First-principles data

Calculations on an In atom (bonded to 6 O; 3.61 Å from the defect) at an O vacancy holding one H (charge -1; as H on metal; the missing O was bonded to 1 In, 1 Ga and 1 Zn; nearest metals In at 1.9 Å, Ga at 2.0 Å, Zn at 2.4 Å, In at 2.5 Å and Ga at 3.0 Å) in amorphous multicomponent oxide with In, Ga and Zn cations in a mole ratio of 3:2:1 with HSE06 on r2SCAN geometries (remark: such values missed their lab check, which had only other elements; a learned potential made the glass; it may ionize in a larger cell; metals trap two of the electrons, and in HSE06 such forms are almost never as stable as charge +1; includes a lasting rearrangement of the glass) yield a C_Q(¹¹⁵In) of 167 MHz.